First-principles data

## wurtzite AlN with In on 33.3% of the cation sites, stress-free, one quasi-random Al32In16N48 cell, single domain
r2SCAN+rVV10 results
remark: this method missed its lab check
d33 piezoelectric coefficient: 5.5 pm/V
d31 piezoelectric coefficient: -2.6 pm/V
d15 piezoelectric coefficient: -4.4 pm/V
film piezoelectric modulus d33,f under substrate clamping, along c: 3.93 pm/V